Calculated properties

Formula	Space group	Case	Method	Remark	Surface formation energy [J/m2]	experiment
NiPtSi<sub>2</sub>	Pmc2<sub>1</sub>	(010) face, 11.5 Å thick	r2SCAN meta-GGA	-	2.2	-
NiCo<sub>5</sub>Ru	Cm	(010) face, 5.1 Å thick	SevenNet-l3i5 (machine-learned potential)	-	2.8	-
TiO (titanium monoxide)	P-62m	(10-10) face, 15.6 Å thick	DFT (PBE)	doubtful: it includes the strain energy of another functional's geometry	2.0	-
BiPb	P4/mmm	(110) face, 9.8 Å thick	SevenNet-l3i5 (machine-learned potential)	-	0.2	-
GaInNSb	P3m1	(11-20) face, 7.8 Å thick	DFT-LDA	doubtful: it includes the strain energy of another functional's geometry	0.3	-
rock-salt SrS	Fm-3m	(001) surface, 12.0 Å film	DFT (PBEsol)	-	0.4	-
PrAu2Al2	P4/nmm	(100) surface, 4.4 Å film	DFT (PBEsol)	-	1.3	-
In2Al3As5	R3m	(11-20) surface, 4.1 Å film	DFT (PBEsol)	-	0.5	-
SnMgSSe	R3m	(11-20) face, 3.9 Å thick	DFT (PBE)	doubtful: it includes the strain energy of another functional's geometry	0.1	-
γ-stannous fluoride	-	(001) face, 6.2 Å thick	DFT (PBE)	doubtful: it includes the strain energy of another functional's geometry	0.3	-
zinc-blende GaAs	F-43m	(110) surface, 8.0 Å film	PBE+SOC	doubtful: it includes the strain energy of another functional's geometry	0.6	surface energy = 0.87 J/m² ((110) face, fracture energy, fracture experiments)
4H-silver	P6<sub>3</sub>/mmc	(0001) face, 7.1 Å thick	DFT-LDA	-	1.1	Ag (Fm-3m): mean surface energy = 1.14 J/m²
FeMnCaP<sub>2</sub>	I-4m2	(100) face, 3.8 Å thick	DFT (PBE)	doubtful: it includes the strain energy of another functional's geometry	1.9	-
ε-bismuth(III) oxide	Pccn	(001) face, 5.6 Å thick	DFT (PBE)	doubtful: it includes the strain energy of another functional's geometry	0.7	-
Zn<sub>2</sub>CdMgO<sub>4</sub>	Amm2	(010) face, 3.9 Å thick	DFT (PBEsol)	-	2.7	-
α-alane (AlH<sub>3</sub>)	-	(11-20) face, 8.8 Å thick	DFT (PBE)	doubtful: it includes the strain energy of another functional's geometry	0.6	-
MoWC<sub>2</sub>	P-3m1	(10-10) face, 7.6 Å thick	DFT (PBE)	-	2.3	-
TiSiC<sub>2</sub>	P3m1	(11-20) face, 8.1 Å thick	r2SCAN meta-GGA	doubtful: it includes the strain energy of another functional's geometry	2.0	-
Bi<sub>2</sub>LaLi	P4/nmm	(100) face, 4.5 Å thick	DFT (PBEsol)	-	0.7	-
Al<sub>3</sub>Ni<sub>2</sub>Co	P4/mmm	(110) face, 8.0 Å thick	DFT-LDA	doubtful: it includes the strain energy of another functional's geometry	2.2	-
Ni<sub>2</sub>SbAs	P-6m2	(11-20) face, 9.4 Å thick	r2SCAN meta-GGA	doubtful: it includes the strain energy of another functional's geometry	1.0	-
Mo<sub>5</sub>Ti	P2/m	(100) face, 8.3 Å thick	WC	doubtful: it includes the strain energy of another functional's geometry	3.6	-
CaC<sub>2</sub> (calcium carbide)	Cmcm	(001) face, 4.8 Å thick	SevenNet-l3i5 (machine-learned potential)	-	0.7	-
Cd<sub>2</sub>SSe	P3m1	(11-20) face, 4.2 Å thick	DFT (PBE)	doubtful: it includes the strain energy of another functional's geometry	0.2	-